First-principles data

When the recoil ejection of Cl from the surface of H-passivated Si(100)-2×1 (one H on every dimer atom) after an uptake of 0.8 HCl/nm² (outermost Cl coordinated to 1 Si of the surface, kicked straight out along the normal, lateral cell area 1.18 nm², 0 K) is calculated with HSE06 on r2SCAN geometries (remark: the same calculation in r2SCAN missed its lab check on differences between elements' cohesive energies), the frozen-atom removal energy (to take neutral Cl far away with every atom frozen) is 4.16 eV.